Q: What does r2SCAN give for hafnium on the zinc site (Hf_Zn) in cubic zinc monosulfide (remark: the spin is unsure)?
A: The N_unpaired (q = +2) is 0.0, the N_unpaired (q = +1) is 1, the N_unpaired (q = 0) is 2, the μ_Hf in the PAW sphere at defect charge state q = +1 is 0.59 Bohr magnetons and the μ_Hf in the PAW sphere at defect charge state q = 0 is 1.07 Bohr magnetons.

Q: What does r2SCAN give for platinum in an interstitial position (Pt_i) in rutile germanium(IV) oxide in P4_2/mnm (remark: the spin is unsure; a lower state may be missing)?
A: The N_unpaired (q = +4) is 0.0, the N_unpaired (q = +3) is 1, the N_unpaired (q = +2) is 0.0, the N_unpaired (q = +1) is 1, the N_unpaired (q = 0) is 0.0 and the μ_Pt in the PAW sphere at defect charge state q = +3 is 0.56 Bohr magnetons.

Q: What does r²SCAN+rVV10 give for iridium on the zinc site (Ir_Zn) in cubic zinc telluride in F-43m (remark: the spin is unsure)?
A: The N_unpaired (q = +2) is 1, the N_unpaired (q = -1) is 2, the N_unpaired (q = -2) is 1, the μ_Ir in the PAW sphere at defect charge state q = +2 is 0.51 Bohr magnetons, the μ_Ir in the PAW sphere at defect charge state q = -1 is 1.12 Bohr magnetons and the μ_Ir in the PAW sphere at defect charge state q = -2 is 0.59 Bohr magnetons.

Task: estimate the r2SCAN result for rhenium on the zinc site (Re_Zn) in inverse spinel dizinc stannate in P4_122 (at the 4a Wyckoff position with 6 O nearest neighbours, average distance 2.13 Å) (remark: the spin is unsure).
Answer: N_unpaired (q = +4) 1, N_unpaired (q = +3) 2, N_unpaired (q = +2) 3, μ_Re in the PAW sphere at defect charge state q = +4 0.82 Bohr magnetons, μ_Re in the PAW sphere at defect charge state q = +3 1.64 Bohr magnetons and μ_Re in the PAW sphere at defect charge state q = +2 2.51 Bohr magnetons